Calculated properties

Within CCSD(T)//ωB97X-D3(BJ), gaseous Rh(NH2)(chd) (name: amido(1,3-cyclohexadiene)rhodium) (remark: not checked against measurements) is found to have a vertical IE of 7.60 eV, an adiabatic ionization potential of 7.31 eV, an adiabatic electron affinity of 0.31 eV and an E(neutral) − E(anion) at the anion's equilibrium geometry of 0.71 eV. Within binary-encounter-Bethe (BEB) theory on G0W0 levels//ωB97X-D3(BJ), gaseous AlMe2(NiPr2) (name: (diisopropylamido)dimethylaluminium) (remark: not checked against measurements) is found to have a total electron-impact ionization cross section at 70 eV of 30.2 Å², a total electron-impact ionization cross section at 100 eV of 29.0 Å², a total electron-impact ionization cross section at 200 eV of 22.6 Å², a total electron-impact ionization cross section at 500 eV of 13.0 Å² and a total electron-impact ionization cross section at 1000 eV of 7.85 Å².